Relaxed structures from a DFT study of the reaction SiH4* → SiH3* + H* on Si-terminated TaSi2(10-12) precovered with 7.9 CH3 per nm²

They can include metastable forms and reference structures, such as a clean host or a free molecule. Learned potentials proposed many of the starting structures, and made any amorphous part.

A slab (C12H36Si60Ta27), relaxed in rev-vdW-DF2 with the first 45 atoms held:
135
Lattice="14.3049 0 0 -4.6427 10.6756 0 0 0 25" pbc="T T F"
Si 10.787 1.638 6
Si 6.519 2.264 6.038
Si -0.298 5.197 6
Si 9.74 5.822 6.038
Si 2.923 8.755 6
Si -1.344 9.381 6.038
Si 13.721 0.529 6.488
Si 2.636 4.087 6.488
Si 5.857 7.646 6.488
Ta 8.317 0.564 6.88
Si 4.068 1.101 6.86
Ta 11.538 4.123 6.88
Si 7.289 4.66 6.86
Ta 0.454 7.681 6.88
Si 10.509 8.218 6.86
Ta 0.257 3.004 7.31
Ta 3.478 6.563 7.31
Ta 6.698 10.121 7.31
Ta 1.67 0.107 7.74
Ta 4.891 3.665 7.74
Ta 8.112 7.224 7.74
Si 9.069 3.049 7.759
Si -2.015 6.607 7.759
Si 1.205 10.166 7.759
Si 12.182 1.921 8.132
Si 1.098 5.48 8.132
Si 4.319 9.038 8.132
Si 6.761 2.045 8.581
Si 2.493 2.671 8.62
Si 9.981 5.604 8.581
Si 5.714 6.229 8.62
Si -1.103 9.162 8.581
Si 8.935 9.788 8.62
Si 9.695 0.936 9.069
Si -1.389 4.494 9.069
Si 1.831 8.053 9.069
Si 0.042 1.508 9.442
Si 3.263 5.067 9.442
Si 6.483 8.625 9.442
Ta 4.291 0.971 9.461
Ta 7.512 4.53 9.461
Ta 10.733 8.088 9.461
Ta 10.536 3.411 9.891
Ta -0.548 6.97 9.891
Ta 2.672 10.528 9.891
Ta 11.965 0.515 10.284
Si 5.032 3.459 10.297
Ta 0.866 4.082 10.256
Si 8.273 7.019 10.311
Si -2.8 10.549 10.319
Ta 4.092 7.626 10.365
Si 8.182 2.334 10.658
Si 11.412 5.881 10.669
Si 0.311 9.431 10.7
Si 4.923 10.227 11.126
Si 2.697 2.471 11.235
Si 1.696 6.674 11.186
Si 9.143 9.576 11.247
Si 12.763 3.06 11.257
Si 5.902 6.055 11.347
Si 5.651 1.392 11.724
Si 8.845 4.952 11.808
Si -2.162 8.486 11.825
Ta 0.278 1.381 11.968
Ta 3.476 4.972 11.967
Ta 6.735 8.592 11.957
Si 10.338 1.947 12.144
Si -0.693 5.498 12.201
Si 2.511 8.998 12.184
Ta 6.526 3.782 12.319
Ta 3.33 0.254 12.382
Ta 9.796 7.339 12.351
Ta 7.938 0.875 12.733
Ta 11.121 4.478 12.746
Si 1.045 3.749 12.793
Si 12.054 0.424 12.926
Ta 0.123 8.008 12.914
Si 4.473 7.718 13.048
Si 4.159 2.796 13.193
Si -3.677 9.893 13.175
Si 7.42 6.423 13.279
Si 1.016 10.368 13.496
Si 8.815 3.158 13.628
Si -2.231 6.713 13.699
Si 5.288 10.082 13.746
Si 1.515 5.807 13.763
Si -0.731 1.762 14.296
H 11.468 3.056 14.369
H 9.515 7.827 14.446
H 3.024 0.732 14.509
H -1.367 4.194 14.493
C 9.84 8.905 14.622
C 3.383 1.803 14.66
H 7.651 0.882 14.823
C 12.478 3.244 14.82
C 4.173 7.144 14.858
H 8.899 9.399 14.908
C 6.6 0.449 14.985
H 2.468 2.327 14.977
H 4.205 6.052 14.955
C 7.243 6.115 15.164
H 3.188 7.503 15.186
C 0.276 8.181 15.225
H 6.456 5.395 15.431
H 6.059 1.276 15.46
H 4.082 1.727 15.505
C 9.145 3.369 15.52
H 4.937 7.579 15.514
H -3.794 8.831 15.488
C 1.56 5.309 15.63
H 8.2 5.747 15.554
C -2.39 6.648 15.626
H 1.286 8.436 15.588
H -0.399 8.982 15.58
C 5.612 9.999 15.643
H 2.299 4.501 15.744
H 7.022 7.073 15.659
H 2.146 10.33 15.722
H 9.719 4.262 15.807
H -0.009 7.271 15.762
H 9.709 2.482 15.85
H 12.294 3.322 15.904
H 0.577 4.926 15.947
H 10.898 6.329 15.899
H 6.417 9.297 15.911
H 10.563 0.331 15.968
H 0.714 0.452 15.958
C -0.112 1.172 15.998
H -1.681 5.907 16.023
H 8.184 3.383 16.055
H -2.169 7.604 16.119
H 4.704 9.729 16.204
H 1.837 6.133 16.301
H 0.249 2.071 16.527
H 13.376 0.746 16.603
